Computed values

According to HSE06, the (110) facet of Be2SeTe (space group I-42d) (5.7-Å-thick slab) has a nearest-neighbor distance averaged over all atoms of 2.220 Å, a vertical distance between the film's topmost and bottommost nuclei of 4.304 Å and a minimum distance between any two atoms of 2.136 Å.
According to HSE06, Sb substituting for Ge (4-fold site) in Ca2PtGe2 (space group C2/m) (1/12 substitution) has an electronic DOS in a window of about ±0.4 eV centered on the Fermi energy of 0.305 states/eV per atom.
At the PBEsol level, a neutral missing Fe atom (next to 8 Fe) in Fe6Co (space group R-3m) (Co-rich case, periodic cell with 28 atoms) shows a formation energy E_f of 2.13 eV.
According to PBEsol, the (10-10) facet of Cu5Si (space group P-62m) (3.8-Å-thick slab) has a work function Φ of 4.30 eV.
According to r²SCAN+D3(BJ), a sheet of In7GaSe5S3 (space group Pm) (2 monolayers) has a calculated direct gap E_g,dir of 1.633 eV.
According to r²SCAN+rVV10, Sb substituting for S (site 1 of 4) in SnMoS2Se2 (space group P1) (1 in 12) has an average bond length at the dopant site (3 nearest neighbors) of 2.630 Å and a change in average atomic volume of 2.539 %.
According to r²SCAN, N substituting for B in α-MoB2 (space group P6/mmm) (12.5% N doping) has a c-axis length of 3.147 Å, an average bond length at the dopant site (3 nearest neighbors) of 1.680 Å and a change in average atomic volume of 6.579 %.
At the LDA level, a neutral Ni-on-Br antisite in CsNiC2N2Br (space group I4/mmm) (28-atom cell, from the pure elements) (remark: doubtful: it includes the strain energy of another functional's geometry) shows a formation energy E_f of 5.56 eV.
At the HSE06 level, the (110) facet of TiGeO4 (space group C2/m) (10.5-Å-thick slab) shows a CBM depth below vacuum of 4.19 eV.
According to PET-OMAD-S (machine-learned potential), the (110) facet of TiMo3 (space group Fm-3m) (8.8-Å-thick slab) has a surface energy per unit area of 2.74 J/m^2.
According to PBEsol, BaPb4Se5 (space group Immm) (remark: without LO-TO splitting) has an ω_max(Γ) of 170 cm-1.
At the LDA level, Sb substituting for Si (site 4 of 7) in Si7C3 (space group Cm) (1 in 21) (remark: doubtful: it includes the strain energy of another functional's geometry) shows a substitution energy E_sub of 1.53 eV.
According to HSE06, the (001) facet of Rb4KF5 (space group I4/m) (11.1-Å-thick slab) has a calculated direct gap E_g,dir of 6.654 eV.
At the mTASK level, a sheet of CoFCl (space group P21/m) (2 monolayers) shows a magnetic moment per atom of 1.00 Bohr magnetons per atom.
At the HSE06 level, P substituting for O (site 3 of 3) in CaTa4O11 (space group P6322) (1/22 substitution) shows a unit-cell parameter a of 6.221 Å, a c-axis length of 12.41 Å, an average bond length at the dopant site (2 nearest neighbors) of 2.527 Å and a change in average atomic volume of 1.945 %.
According to PBEsol, WMo7N4 (space group Pmm2) has an electronic DOS in a window of about ±0.4 eV centered on the Fermi energy of 0.594 states/eV per atom.